GLLB-SC gives Cd4GeSiO8 in P2/m (+2.4% biaxial strain in the (010) plane, other dimensions held) a hole mass (harmonic mean over directions) of 2.236 m_e.

PBEsol gives YSc4Ir5 in P4/mmm, no. 123 ((001) in-plane biaxial strain of +1.6%) (remark: doubtful: the k-mesh, or the interpolation on it, may be too coarse) an energy relative to the unstrained cell of 7.843 meV/atom and a mean in-plane stress, positive in tension of 4.038 GPa.

SCAN predicts that NiZrO3 in R-3, no. 148 has a calculated band gap of 2.83 eV.

PBEsol gives VTi3S4Te4 in P3m1, no. 156 (remark: doubtful: it includes the strain energy of another functional's geometry) an energy of formation of -0.93 eV/atom.

HSE06 gives SrP in C2/m, no. 12 (remark: doubtful: it includes the strain energy of another functional's geometry) an energy of formation of -0.91 eV/atom.

r2SCAN gives Ti2Sn in P6_3/mmc, no. 194 (uniaxial strain ∥ [11-20]: +3%, transverse dimensions constant) a density of states within about 0.2 eV of the Fermi level of 0.520 states/eV per atom, an energy relative to the unstrained cell of 10.95 meV/atom and a uniaxial stress, positive in tension of 6.162 GPa.

PET-OMat-S (machine-learned potential) gives Cu3IrIn8 in Pm-3m, no. 221 a longitudinal speed of sound in a polycrystal of 3.300 km/s, a transverse speed of sound in a polycrystal of 1.658 km/s and an elastic Debye temperature of 198.3 K.

GW (G0W0@r²SCAN) predicts that SiGe5N8 in Pm has a calculated smallest direct gap of 4.631 eV.

SCAN gives AgAuSn in F-43m a reflectance at 589 nm of 80.34 %, a refractive index at 589 nm of 0.746, an extinction coefficient at 589 nm of 3.484, a refractive index at 193 nm of 1.011 and an extinction coefficient at 193 nm of 1.576.

r²SCAN+SOC predicts that VPtGe in P2_1/m, no. 11 has a density of states within about 0.2 eV of the Fermi level of 0.498 states/eV per atom.

SCAN+rVV10 predicts that C10H6As4Te4 in Fmmm, no. 69 has a calculated smallest direct gap of 0.493 eV.

r2SCAN predicts that Ti2Ag in I4/mmm, no. 139 (-2.25% [001] uniaxial strain) has a density of states within about 0.2 eV of the Fermi level of 0.496 states/eV per atom, a mean Fermi velocity of 4.081 10⁵ m/s, an energy relative to the unstrained cell of 1.193 meV/atom and a uniaxial stress, positive in tension of -1.308 GPa.

HSEsol gives BeSiSb2 in Amm2, no. 38 a volume of 23.9 Å³/atom.

PBEsol predicts that Fe5PtZnNi3 in P4mm, no. 99 has a density of 10.24 g/cm³, a mean distance to the nearest neighbour of 2.501 Å, a lattice constant a of 2.554 Å, a lattice constant c of 17.80 Å and a mean distance from the Zn site to its 12 nearest neighbours of 2.576 Å.

LDA gives Fe7Pb7F34 in C2/m, no. 12 (remark: not the ground state; doubtful: it includes the strain energy of another functional's geometry) an energy of formation of -2.33 eV/atom.

WC gives Ni3Cd in I4/mmm (spins ferromagnetic) a density of states within about 0.4 eV of the Fermi level of 1.317 states/eV per atom, a spin polarisation near the Fermi level of -30.89 % and a largest spin moment on one atom of 0.329 μB.

r²SCAN+D3(BJ) gives CrIrTe in Cmcm a volume of 19.9 Å³/atom.

r2SCAN predicts that hexagonal tungsten mononitride in P-6m2, no. 187 (+4.5% [0001] uniaxial strain) has a mean transverse strain of -1.292 %.

PET-OMAD-S (machine-learned potential) predicts that Ta2Ru5 in R-3m has a shear modulus (Hill average) of 64.54 GPa, a Young's modulus (Hill average) of 179.4 GPa, an elastic constant C11 of 432.8 GPa, an elastic constant C12 of 194.6 GPa, an elastic constant C13 of 176.3 GPa and an elastic constant C33 of 494.6 GPa.

MACE-MPA-0 (machine-learned potential) predicts that InRuNi2C in P4/mmm, no. 123 has a volume of 12.4 Å³/atom.

r²SCAN-L gives MoCoSi in Pnma an energy of formation of -0.40 eV/atom.

HSE06 gives Pb2ZnS2Se in Cmc2_1, no. 36 a calculated smallest direct gap of 2.228 eV.

WC gives ScGa2YN4 in Pmm2 an energy of formation of -0.94 eV/atom.

mBEEF predicts that TiRuSi in Pnma has a calculated band gap of 0.00 eV.